Simulation summary

* PdCs2I2Cl4(100) slab (space group I4/mmm), 4.0 Å thick film: HISS calculated band gap 2.75 eV
* Si5C (space group P-3m1): SG4 density of states within about 0.4 eV of the Fermi level 0.169 states/eV per atom